Simulation summary

the Bethe-Salpeter equation (on r2SCAN's bands, from G0W0's gap) gives Rb₇Na₃Er₄(IO₃)F₂₁ (R3) (remark: 4f levels left out) a calculated optical gap (first bright exciton, based on the G₀W₀ band gap) of 6.16 eV.